La3NiGaS7 (P63) / r²SCAN / bandgap pressure coefficient α_P: -39.7 meV/GPa / calculated band gap volume deformation potential: 2.26 eV / calculated slope of the minimum direct gap vs. ln(V/V_0): 1.00 eV / logarithmic volume derivative of the magnetic moment: 0.17 / B: 57.0 GPa
La3Mg2Pt3In (Amm2) / r²SCAN / bulk modulus B_0: 81 GPa